hybrid DFT (HSE06) run on HfO2 [Pca21], Mg on Hf's site next to Si on Hf's site (remark: some electrons of Mg_Hf–Si_Hf(-4) may be the host's own; Mg_Hf–Si_Hf(-4) may not be converged; shallow levels aren't counted) finished: lowest stable charge = -4 e